Simulation summary

Formula, Symmetry, Case, Method, Remark, Net moment [μB/atom], observed
MnAuAl4, "I422, No. 97", -, r²SCAN, -, 0.43, -
Re3Fe3Pt2, "Amm2, No. 38", -, PBE, -, 0.44, -
MnFe2Co, "P2/m, No. 10", "biaxially strained by +2% in the (001) plane, cell otherwise fixed", PBE, -, 2.12, -
Mn3Fe3Sn2, "P-6m2, No. 187", "biaxially strained by +3% in the (0001) plane, cell otherwise fixed", r²SCAN, doubtful: the cell may not be fully relaxed, 2.29, -
EuZrC4, "C2/m, No. 12", -, PBE+U, -, 1.13, -
NaLiNi2O4, "C2/m, No. 12", "(001) biaxial strain, ε = +2%", PBE, -, 0.25, -
CuPbVF7, "C2, No. 5", -, PBE+U, -, 0.30, -
NiCu, "Fdd2, No. 43", -, PBE, -, 0.10, -
MoCoCu2, "Amm2, No. 38", +2% uniaxial deformation along [100], PBE, -, 0.11, -
ordered W0.5Mo0.5Co, "Cmmm, No. 65", keeping the TaMoCo2 lattice, AM05, -, 0.00, -
Ca2CoNi6P4, "Pmn21, No. 31", -, PBE, -, 0.00, -
MnAl2O4 spinel, Fd-3m, -, optB86b-vdW+U, -, 0.00, -
Cu2NiV3O8, "C2/m, No. 12", -, PBE+U, -, 0.07, -
Lu3Mn9Ni2, "Immm, No. 71", -, PBE, -, 0.09, -
TbYNi4, "F-43m, No. 216", "(001) biaxial strain, ε = -2%", PBEsol, -, 1.01, -
VOBr, -, "sheet, +0.75% biaxial strain in its plane", LDA, -, 0.66, -
YLu3V4O16, C222, -, r²SCAN, -, 0.00, -
MoVS4, P-6m2, -, HSEsol, -, 0.17, -
Ca3Co3In, Pm, -, PBE, -, 0.33, -
RuNi2Ga, "Fm-3m, No. 225", pressure: 4 GPa, PBEsol, -, 0.27, -
Na2MnO2, "C2/c, No. 15", -, PBE+U, -, 0.00, -
nickel, -, -, revTPSS, -, 0.67, saturation moment per atom = 0.606 μB (at absolute zero)
Cr2AlNbSe6, R3, "+1.5% biaxial strain in the (0001) plane, other dimensions held", r²SCAN, -, 0.40, -
VMoS2Se2, "P-6m2, No. 187", -, LDA, -, 0.07, -